Crystal, Case, Functional, Remark, "Vertical transition level relative to the valence band maximum of GaN, q = -3 → -2 [eV]", Relaxation energy after the vertical transition from charge -3 to -2 [eV], "Mass-weighted atomic displacement on charge capture or emission, ΔQ (-2/-3) [amu^½ Å]"
N-vacancy defect near the interface between Al2O3 and GaN(0001), "GaN side of interface 1, the Ga-face (0001) of GaN facing Al2O3, 1.5 Å in, 4 Ga neighbours", HSE06, one site in one model; one charge is only metastable; not converged with the cell's size; this method missed its lab check; includes rebonding, 3.06, 1.00, 7.5